Simulation summary

- molybdenum mononitride (Pnma), chlorine interstitial migration, Cl on the N site with that atom kicked out in the ground state, along the fastest diffusion direction, [010], HCl and H2 at 1 bar each, assuming a dilute solution and no compound formation: r2SCAN+rVV10 + harmonic transition-state theory on rescaled r2SCAN geometries and vibrations (remark: not checked against measurements; the defect's cell may have distorted, which slightly raises its energy; the small cell strains the interstitial, raising its energy; the small cell strains the saddle, raising its energy; an unconverged hop may be higher; a lower path may have been missed) log10 permeability in atoms/(m·s) at 100 °C -141.3, log10 permeability in atoms/(m·s) at 400 °C -70.9, log10 permeability in atoms/(m·s) at 800 °C -38.1
- tantalum (Im-3m), argon interstitial migration, at 1 bar Ar, assuming a dilute solution and no compound formation: PBEsol + harmonic transition-state theory on rescaled r2SCAN geometries and vibrations (remark: not checked against measurements) log10 permeability in atoms/(m·s) at 100 °C -108.3, log10 permeability in atoms/(m·s) at 400 °C -53.2, log10 permeability in atoms/(m·s) at 800 °C -27.7
- diniobium nitride (P-31m), chlorine interstitial migration, Cl on the N site with that N atom displaced, fastest direction, in the (001) plane, 1 bar Cl2, dilute limit, no compound formation: RPBE + harmonic transition-state theory on rescaled r2SCAN geometries and vibrations (remark: not checked against measurements; the lowest interstitial has a host atom off its site, which may take a high barrier to reach; in the undisturbed crystal it would dissolve less, bind to vacancies more strongly and perhaps move faster; the small cell strains the saddle, raising its energy; reaching this path from the most stable site may cost more) log10 permeability in atoms/(m·s) at 100 °C -53.5, log10 permeability in atoms/(m·s) at 400 °C -22.2, log10 permeability in atoms/(m·s) at 800 °C -7.7
- tantalum nitride (P-62m), phosphorus interstitial migration, P on the N site with that atom kicked out in the ground state, along the fastest diffusion direction, [001], PH3 and H2 at 1 bar each, assuming a dilute solution and no compound formation: RPBE + harmonic transition-state theory on rescaled r2SCAN geometries and vibrations (remark: not checked against measurements; the small cell strains the interstitial, raising its energy; the small cell strains the saddle, raising its energy; one saddle of the network is mostly a move of host atoms, with an assumed prefactor; a lower path may have been missed) log10 permeability in atoms/(m·s) at 100 °C -98.6, log10 permeability in atoms/(m·s) at 400 °C -44.8, log10 permeability in atoms/(m·s) at 800 °C -19.7
- Ta4N3 (I4/mmm), fluorine interstitial migration, kick-out of N by F, fastest direction, nearly isotropic, 1 bar each of HF and H2, dilute limit, no compound formation: PBEsol + harmonic transition-state theory on rescaled r2SCAN geometries and vibrations (remark: not checked against measurements) log10 permeability in atoms/(m·s) at 100 °C -58.1, log10 permeability in atoms/(m·s) at 400 °C -24.2, log10 permeability in atoms/(m·s) at 800 °C -8.5
- WSi2 (I4/mmm), He migration by the interstitial mechanism, in the fastest direction, within the (001) plane, under 1 bar of He, as if the solution stayed dilute and no compound formed: PBEsol + harmonic transition-state theory on rescaled r2SCAN geometries and vibrations (remark: not checked against measurements) log10 permeability in atoms/(m·s) at 100 °C -66.5, log10 permeability in atoms/(m·s) at 400 °C -29.7, log10 permeability in atoms/(m·s) at 800 °C -12.6
- tungsten mononitride (Pm-3m), boron interstitial migration, B2H6 and H2 partial pressures of 1 bar each, dilute-solution approximation, compound formation neglected: RPBE + harmonic transition-state theory on rescaled r2SCAN geometries and vibrations (remark: not checked against measurements; a lower path may have been missed; beyond the dilute limit, so only a formal value) log10 permeability in atoms/(m·s) at 100 °C -38.4, log10 permeability in atoms/(m·s) at 400 °C -8.7, log10 permeability in atoms/(m·s) at 800 °C 5.2
- iridium oxide (P42/mnm), nitrogen interstitial migration, resting configuration: N substitutes for O and expels it, in N2 gas at 1 bar, ideal dilute solution without compound formation: PBEsol + harmonic transition-state theory on rescaled r2SCAN geometries and vibrations (remark: not checked against measurements) log10 permeability in atoms/(m·s) at 100 °C -62.8, log10 permeability in atoms/(m·s) at 400 °C -26.6, log10 permeability in atoms/(m·s) at 800 °C -9.8
- tantalum diboride (P6/mmm), fluorine interstitial migration, fast-diffusion direction, which lies in the (001) plane, HF/H2 atmosphere at 1 bar per gas, dilute-limit model excluding compound formation: r2SCAN+rVV10 + harmonic transition-state theory on rescaled r2SCAN geometries and vibrations (remark: not checked against measurements; the real crystal is probably full of vacancies, unlike this ideal one) log10 permeability in atoms/(m·s) at 100 °C -68.2, log10 permeability in atoms/(m·s) at 400 °C -30.1, log10 permeability in atoms/(m·s) at 800 °C -12.4